Calculated properties

| compound | space group | system | theory | result |
|---|---|---|---|---|
| ZnRb2Ge | Cmcm, No. 63 | (010) surface plane, t_film = 15.7 Å | r²SCAN | mean nearest-neighbour distance 2.941 angstrom; vertical distance between the film's topmost and bottommost nuclei 15.23 angstrom; minimum distance between any two atoms 2.365 angstrom |
| ordered RbSr0.5Ca0.5As | P-4m2, No. 115 | Si-for-As substitution, 1-in-8 replacement | r²SCAN | unit-cell parameter a 5.305 angstrom; length of lattice vector c 8.034 angstrom; mean dopant-site bond length (CN = 4) 3.103 angstrom; change in cell volume per atom 0.876 % |